According to LDA, monoclinic Y₂H₂SOSe₂ (Pm) (remark: doubtful: the cell and its end members may not have kept one structure) has an energy of mixing from YHOSe and YHSSe in the P21/m structure of 96.69 meV/atom.